indium(III) selenide (In2Se3) (Cm) by r²SCAN+rVV10 → theoretical density 5.74 g cm⁻³, ΔE vs. competing phases 28 meV atom⁻¹, cohesive energy Ec 3.33 eV atom⁻¹; vs experiment: In2Se3 (hexagonal): density 5.8 g/cm³ (298 K); In2Se3 (phase not stated): cohesive energy 3.05 eV per atom (heats of formation)
Sr3BN3 (P4/mmm) by r²SCAN+rVV10 → theoretical density 4.32 g cm⁻³, ΔE vs. competing phases -47 meV atom⁻¹, cohesive energy Ec 4.95 eV atom⁻¹
lanthanum monosilicide (LaSi) (I41/amd) by r²SCAN+rVV10 → theoretical density 5.39 g cm⁻³, cohesive energy Ec 5.30 eV atom⁻¹, N(EF) 0.332 per eV per atom; vs experiment: LaSi (orthorhombic, Pnma): density 5.386 g/cm³ (X-ray density)
CaMgCdP2 (P3m1) by r2SCAN → theoretical density 3.63 g cm⁻³, ΔE vs. competing phases -8 meV atom⁻¹, cohesive energy Ec 3.28 eV atom⁻¹
CaEr3Co7Si7 (P4/nmm) by PBEsol → theoretical density 7.24 g cm⁻³, N(EF) 0.51 per eV per atom
Rb2Mo3Tc3Sb3Se3 (Pm), spin polarization neglected by r²SCAN+rVV10 → theoretical density 6.33 g cm⁻³, cohesive energy Ec 4.48 eV atom⁻¹
Ge3Se4 (C2/m) by r²SCAN+rVV10 → theoretical density 5.60 g cm⁻³, ΔE vs. competing phases 107 meV atom⁻¹, cohesive energy Ec 3.45 eV atom⁻¹, N(EF) 0.32 per eV per atom
InNb3O8 (P-1) by r²SCAN+rVV10 → theoretical density 4.68 g cm⁻³, ΔE vs. competing phases 56 meV atom⁻¹, cohesive energy Ec 6.46 eV atom⁻¹